Computed values

AgAlS2 (space group P42/m)
functional: PBEsol
energy of formation: -0.67 eV/atom

RbK4AgSb2 (space group R-3m)
functional: r2SCAN
energy of formation: -0.53 eV/atom

Pb6S2SeTe3 (space group C2/m)
functional: mBEEF
remark: doubtful: it includes the strain energy of another functional's geometry
energy of formation: -0.46 eV/atom

Na2Ga2SSe3 (space group No. 160)
functional: LDA
energy of formation: -0.18 eV/atom

MgSc2Se4 (magnesium scandium selenide) (space group No. 166)
functional: r²SCAN+D3(BJ)
energy of formation: -1.59 eV/atom

Mg2GeSiN4 (space group I-4)
functional: r²SCAN+D3(BJ)-ATM
energy of formation: -1.07 eV/atom

tantalum cobalt silicide Ta4CoSi (space group No. 97)
functional: HSE06
remark: doubtful: it includes the strain energy of another functional's geometry
energy of formation: -0.39 eV/atom

MgZn2Ga2O6 (space group R3m)
functional: PBEsol
energy of formation: -1.86 eV/atom

titanium vanadium silicide Ti3VSi4 (space group No. 47)
functional: HSE06
energy of formation: -0.52 eV/atom

calcium gallium arsenide Ca3Ga2As4 (space group No. 15)
functional: rev-vdW-DF2
energy of formation: -0.86 eV/atom

intermetallic LaPb2 (space group No. 141)
functional: r2SCAN
energy of formation: -0.49 eV/atom
lab value: LaPb2 (phase not stated): formation enthalpy = -180.8 kJ/mol (direct isoperibol calorimetry)

lead tin selenide Pb2SnSe3 (space group No. 164)
functional: PBEsol
energy of formation: -0.51 eV/atom

zirconium titanium nitride ZrTi3N2 (space group No. 38)
functional: RPA@r²SCAN
energy of formation: -1.27 eV/atom

vanadium indium antimonide V6InSb (space group No. 200)
functional: r2SCAN
energy of formation: -0.08 eV/atom

intermetallic Ni2In (space group No. 227)
functional: RPA@r²SCAN
energy of formation: -0.05 eV/atom

Ti4S3Se3Te2 (space group P3m1)
functional: HSE06
remark: doubtful: it includes the strain energy of another functional's geometry
energy of formation: -1.22 eV/atom